Simulation summary

solid Ru(C5H4Br)(C5H5) (C5H4Br has SMILES Brc1ccc[cH-]1) (crystal of discrete molecules packed in P21/m, 2 f.u. in the primitive cell) was studied in r²SCAN-D4//rev-vdW-DF2 (remark: the same calculation in rev-vdW-DF2 missed its lab check on differences between like compounds; melting and decomposition are ignored; this method overstates metal-organics' vapor pressures, on average over tenfold), where its log10 of the vapor pressure in Pa at 25 °C equals 1.3, its log10 of the vapor pressure in Pa at 75 °C equals 3.3, its log10 of the vapor pressure in Pa at 125 °C equals 4.9 and its T_sub(P_vap = 1 Torr) equals 317 K.
solid Cu(S2CNMe2)2 (crystal of discrete molecules packed in C2/c, 4 f.u. in the primitive cell) was studied in PBE0-D4//rev-vdW-DF2 (remark: the same calculation in rev-vdW-DF2 missed its lab check on differences between like compounds; melting and decomposition are ignored; this method overstates metal-organics' vapor pressures, on average over tenfold; a very soft mode may overstate the entropy and pressure), where its log10 of the vapor pressure in Pa at 25 °C equals -7.7, its log10 of the vapor pressure in Pa at 175 °C equals 0.9, its log10 of the vapor pressure in Pa at 225 °C equals 2.5, its log10 of the vapor pressure in Pa at 275 °C equals 3.9 and its T_sub(P_vap = 1 Torr) equals 485 K.
solid Cr(C8H10)(CO)3 (C8H10 has SMILES Cc1cccc(C)c1) (molecular crystal, space group P21/m, 2 formula units per primitive cell) was studied in PBE0-D4//rev-vdW-DF2 (remark: the same calculation in rev-vdW-DF2 missed its lab check on differences between like compounds; melting and decomposition are ignored; this method overstates metal-organics' vapor pressures, on average over tenfold), where its log10 of the vapor pressure in Pa at 25 °C equals -0.8, its log10 of the vapor pressure in Pa at 50 °C equals 0.5, its log10 of the vapor pressure in Pa at 100 °C equals 2.6, its log10 of the vapor pressure in Pa at 150 °C equals 4.1 and its T_sub(P_vap = 1 Torr) equals 361 K.
Within r²SCAN-D4//rev-vdW-DF2, solid Ga2(C2H4S2)2(Me)2 (C2H4S2 has SMILES [S-]CC[S-]) (molecular crystal, space group P-1, 1 formula unit per primitive cell) (remark: the same calculation in rev-vdW-DF2 missed its lab check on differences between like compounds; melting and decomposition are ignored; this method overstates metal-organics' vapor pressures, on average over tenfold; a free molecule has an imaginary mode) is found to have a log10 of the vapor pressure in Pa at 25 °C of -5.0, a log10 of the vapor pressure in Pa at 125 °C of 0.5, a log10 of the vapor pressure in Pa at 175 °C of 2.3, a log10 of the vapor pressure in Pa at 225 °C of 3.7 and a T_sub(P_vap = 1 Torr) of 443 K.
solid Ga2(C12H18N2O2)(Me)4 (C12H18N2O2 has SMILES CC([O-])=CC(C)=NCCN=C(C)C=C(C)[O-]) (molecular crystal (hypothetical), prototype: Al analogue, space group: P-1, f.u. per primitive cell: 1) was studied in PBE0-D4//rev-vdW-DF2 (remark: the same calculation in rev-vdW-DF2 missed its lab check on differences between like compounds; melting and decomposition are ignored; this method overstates metal-organics' vapor pressures, on average over tenfold), where its log10 of the vapor pressure in Pa at 25 °C equals -5.1, its log10 of the vapor pressure in Pa at 125 °C equals 0.9, its log10 of the vapor pressure in Pa at 175 °C equals 2.9, its log10 of the vapor pressure in Pa at 225 °C equals 4.4 and its T_sub(P_vap = 1 Torr) equals 428 K.
Within r²SCAN-D4//rev-vdW-DF2, solid Ru(C5F5)(C5H5) (C5F5 has SMILES Fc1c(F)c(F)[c-](F)c1F) (molecular crystal, space group P21/m, Z = 2 in the primitive cell, hypothetical structure based on the Fe analogue) (remark: the same calculation in rev-vdW-DF2 missed its lab check on differences between like compounds; melting and decomposition are ignored; this method overstates metal-organics' vapor pressures, on average over tenfold) is found to have a log10 of the vapor pressure in Pa at 0 °C of 0.7, a log10 of the vapor pressure in Pa at 25 °C of 1.9, a log10 of the vapor pressure in Pa at 50 °C of 2.8, a log10 of the vapor pressure in Pa at 100 °C of 4.4 and a T_sub(P_vap = 1 Torr) of 305 K.
solid Ga(CH6N2)(Me)3 (CH6N2 has SMILES CNN) (crystal of discrete molecules packed in P21/c, 4 f.u. in the primitive cell) was studied in r²SCAN-D4//rev-vdW-DF2 (remark: the same calculation in rev-vdW-DF2 missed its lab check on differences between like compounds; melting and decomposition are ignored; this method overstates metal-organics' vapor pressures, on average over tenfold), where its log10 of the vapor pressure in Pa at 25 °C equals 0.8, its log10 of the vapor pressure in Pa at 75 °C equals 2.9, its log10 of the vapor pressure in Pa at 125 °C equals 4.5 and its T_sub(P_vap = 1 Torr) equals 327 K.
the HgBr2 crystal (molecular crystal, space group Cmc21, 2 formula units per primitive cell) was studied in r²SCAN+rVV10//rev-vdW-DF2 (remark: the same calculation in rev-vdW-DF2 missed its lab check on differences between like compounds; melting and decomposition are ignored), where its log10 of the vapor pressure in Pa at 25 °C equals -2.7, its log10 of the vapor pressure in Pa at 75 °C equals -0.5, its log10 of the vapor pressure in Pa at 125 °C equals 1.2, its log10 of the vapor pressure in Pa at 175 °C equals 2.4 and its T_sub(P_vap = 1 Torr) equals 435 K.